DFT results

r2SCAN+D4 gives InBPAs (Pmm2) a formation energy from the elements of 0.04 eV atom⁻¹.

hybrid DFT (HSE06) predicts that Mg2HgZn3Se6 (P3m1) has a formation energy from the elements of -0.94 eV atom⁻¹.

DFT (r2SCAN) gives Cd2ScPd2 (C2/m) a formation energy from the elements of -0.58 eV atom⁻¹.

MS-PBEl gives KLiZrF6 (P312) a formation energy from the elements of -3.35 eV atom⁻¹.

DFT-PBEsol predicts that CsIn2NbTe4 (I-42m) has a formation energy from the elements of -0.37 eV atom⁻¹.

DFT-PBEsol gives Ba2Ir2Zn (R-3m) a formation energy from the elements of -0.18 eV atom⁻¹.

DFT-PBEsol gives NdGeBi (Cmcm) a formation energy from the elements of -0.67 eV atom⁻¹.

DFT (LDA) gives Zr4ZnC2Sb (P-6m2) (remark: doubtful: it includes the strain energy of another functional's geometry) a formation energy from the elements of -0.73 eV atom⁻¹.

DFT-PBEsol predicts that Nb6CN5 (R32) has a formation energy from the elements of -1.17 eV atom⁻¹.

r2SCAN-L predicts that PtGeSe2Te2 (P-1) (remark: doubtful: it includes the strain energy of another functional's geometry) has a formation energy from the elements of -0.21 eV atom⁻¹.

PET-MAD-S 1.6 (machine-learned potential) gives Rb4BiAsSb4 (Fmm2) (remark: doubtful: it relaxed to a cell whose proportions differ from the given one's by over 8%) a formation energy from the elements of -0.48 eV atom⁻¹.

PET-OMat-S+D3(BJ) (machine-learned potential) predicts that Hf3S5Te (R3) has a formation energy from the elements of -1.55 eV atom⁻¹.

DFT (r2SCAN) gives Sn2HfGeN4 (Cm) (remark: doubtful: two programs disagree under PBEsol) a formation energy from the elements of -0.41 eV atom⁻¹.

hybrid DFT (HSE06) gives Ba4MgS5 (R-3m) a formation energy from the elements of -2.08 eV atom⁻¹.

DFT (r2SCAN) predicts that TiCu3 (P4/mmm) has a formation energy from the elements of -0.01 eV atom⁻¹.

rVV10 predicts that ZnGa2SnO6 (P-3m1) has a formation energy from the elements of -1.72 eV atom⁻¹.

DFT (LDA) gives Ti2TaBi (P4/mmm) a formation energy from the elements of -0.17 eV atom⁻¹.

N12 gives BaS2 (barium disulfide) (Immm) a formation energy from the elements of -1.32 eV atom⁻¹.

optB86b-vdW gives Ba4AsBr2Cl3 (Imm2) (remark: doubtful: it includes the strain energy of another functional's geometry) a formation energy from the elements of -2.31 eV atom⁻¹.

DFT (LDA) gives SrAu2As2 (I4/mmm) (remark: doubtful: it includes the strain energy of another functional's geometry) a formation energy from the elements of -0.47 eV atom⁻¹.

WC predicts that Si2GeP4 (Imma) has a formation energy from the elements of 0.07 eV atom⁻¹.

OFR2 predicts that Cd3Hg3Se2S4 (Cm) (remark: doubtful: it includes the strain energy of another functional's geometry) has a formation energy from the elements of -0.45 eV atom⁻¹.

MS2 gives NaAlS2 (C2/c) (remark: doubtful: it includes the strain energy of another functional's geometry) a formation energy from the elements of -1.34 eV atom⁻¹.

hybrid DFT (HSE06) gives K2Ca2PAs (P4mm) a formation energy from the elements of -0.90 eV atom⁻¹.